DFT results

Task: estimate the r2SCAN result for Zn on Ga's site next to a vacancy of Ga in InGaZnO4 [P2/m] (with its cations ordered, net spin 4 μB at charge +2 and 3 μB at charge +1) (remark: the same atoms are lower as another defect; one charge would lose its carrier to a band; depends on the cell's size; such energies were too low in their lab check).
Answer: vertical photoluminescence energy for electron capture at charge +2 1.77 eV

Task: estimate the HSE06 result for Cr on Zn's site in zinc-blende ZnSe [F-43m] (net spin 4 μB at charge 0 and 5 μB at charge -1) (remark: such energies were too low in their lab check).
Answer: vertical photoluminescence energy for electron capture at charge 0 0.06 eV, vertical photoionization energy for electron emission from charge state -1 0.50 eV, Eem for hole capture at q = -1 (vertical, if radiative) 1.92 eV and vertical valence-band-to-defect transition energy, initial charge 0 2.36 eV

Q: What does DD-r2SCAN give for a nitrogen–vacancy defect pair (N(O)–V(O)) in alpha-alumina [R-3c] (spin magnetic moments of 1 and 0 μB in charge states 0 and -1, respectively) (remark: such values missed their lab check)?
A: The vertical photoluminescence energy for electron capture at charge 0 is 2.61 eV, the vertical photoionization energy for electron emission from charge state -1 is 5.97 eV, the Eem for hole capture at q = -1 (vertical, if radiative) is 4.18 eV and the vertical valence-band-to-defect transition energy, initial charge 0 is 7.54 eV.

Q: What does HISS give for a boron–silicon defect pair (B(Si)–Si(N)) in beta-silicon nitride (N sublattice position coordinated by 3 Si atoms, mean separation 1.73 Å, total spin magnetization 1 μB (charge state -1), 0 μB (charge state -2), metastable state of the -2 defect) (remark: one charge is never the lowest (negative U); the same atoms are lower as another defect; such values missed their lab check)?
A: The vertical photoluminescence energy for electron capture at charge -1 is 0.21 eV, the vertical photoionization energy for electron emission from charge state -2 is 1.70 eV, the Eem for hole capture at q = -2 (vertical, if radiative) is 4.92 eV and the vertical valence-band-to-defect transition energy, initial charge -1 is 6.41 eV.